Simulation summary

When an isolated system of one neutral molybdenum atom and one neutral gold atom (lowest electronic state found, the interaction energy over the bare nuclei's repulsion) is calculated with scalar-relativistic r²SCAN (remark: not checked against measurements), the screening function (2.4 Å apart) is -0.000109.

We ran scalar-relativistic r²SCAN on an isolated system of one neutral iron atom and one neutral zirconium atom (lowest electronic state found, the interaction energy over the bare nuclei's repulsion) (remark: not checked against measurements) and found that its screening function (0.6 Å apart) is 0.0379, its screening function (0.7 Å apart) is 0.0246 and its screening function (0.8 Å apart) is 0.0154.

We ran scalar-relativistic r²SCAN on an isolated pair of neutral Cr and Kr atoms (lowest electronic state found, the interaction energy over the bare nuclei's repulsion) (remark: not checked against measurements) and found that its screening function (2 Å apart) is 0.000425, its screening function (2.2 Å apart) is 0.000218, its screening function (2.4 Å apart) is 0.000114, its screening function (2.6 Å apart) is 6.06e-05, its screening function (2.8 Å apart) is 3.22e-05 and its screening function (3 Å apart) is 1.62e-05.

When an isolated system of one neutral silicon atom and one neutral germanium atom (lowest electronic state found, the interaction energy over the bare nuclei's repulsion) is calculated with scalar-relativistic r²SCAN (remark: not checked against measurements), the screening function (1.8 Å apart) is -0.000279 and the screening function (2 Å apart) is -0.000845.